DFT results

At the r2SCAN+rVV10 level, a freestanding Hf₀.₅Zr₀.₅O₂ membrane with (011) faces and 7 cation layers, derived from the antipolar orthorhombic Pbca polymorph (Miller indices referred to a 10.0 × 5.2 × 5.1 Å cell, alternating Hf and Zr planes, clean surface) (remark: not checked against measurements) shows a mean cation Bader charge in cation layer 7 (counted from the face with the higher vacuum level) of 2.57 e.